Simulation summary

## tetragonal ZnHgSi2As4 [I-4]
HSEsol results
formation energy: -0.17 eV per atom

## tetragonal mercury zinc telluride (HgZnTe2) [I-42d], temperature: 300
DFT (r2SCAN) results
lattice thermal conductivity along c at 300 K by the Boltzmann equation in r2SCAN: 1.12 W/(m K)

## tetragonal Bi6Ba2O8Se3 [P-4m2], (1 0 3) face
r2SCAN+rVV10 results
surface energy: 0.61 J/m²

## tetragonal aluminum hydride (Al2H) [P42/mnm]
r2SCAN, from the optical spectrum results
plasma energy of the free electrons: 10.62 eV

## tetragonal Fe-Al compound FeAl3 [P42/mnm]
hybrid DFT (HSE06) results
calculated band gap: 0.65 eV

## monoclinic Sn2Zn2Sb3As [C2], (1 1 1) face
r2SCAN+rVV10 results
surface energy: 0.64 J/m²

## dry ice (CO2)
HSE06 with spin-orbit coupling results
valley splitting of the valence edge in HSE06: 0.000 meV
share of Rashba's pattern in the conduction edge's spins in HSE06: 0.00 %
share of Rashba's pattern in the valence edge's spins in HSE06: 0.00 %

## cubic Sr3NaCBr3 [I4132]
hybrid DFT (HSE06) results
calculated band gap: 0.94 eV

## monoclinic yttrium tungsten oxide (Y2W3O12) [C2/c]
r2SCAN0 results
remark: without LO-TO splitting
highest zone-center phonon frequency: 1043 cm⁻¹

## RbAgCdTe2 [Pnma], (302) surface
r2SCAN+rVV10 results
remark: perhaps lowered by a distortion
surface energy: 0.43 J/m²

## monoclinic lanthanum tin oxide (La5Sn2O12) [C2/m]
Meep, on r2SCAN results
wire-grid extinction ratio at 365 nm: 0.0 dB
wire-grid transmittance at 365 nm: 96 %

## rhombohedral magnesium aluminum oxide (MgAl10O16) [R3m]
DFT (r2SCAN) results
lattice thermal conductivity along a at 300 K by the Boltzmann equation in r2SCAN: 26.04 W/(m K)
lattice thermal conductivity along b at 300 K by the Boltzmann equation in r2SCAN: 26.04 W/(m K)
lattice thermal conductivity along c at 300 K by the Boltzmann equation in r2SCAN: 25.18 W/(m K)
free path beyond which half of the heat is carried at 300 K by the Boltzmann equation in r2SCAN: 99.9 nm
mean lattice thermal conductivity with one isotope of each element at 300 K by the Boltzmann equation in r2SCAN: 25.82 W/(m K)
share of the heat-carrying phonons' scattering that is by four-phonon collisions at 300 K by the Boltzmann equation in r2SCAN: 2.2 %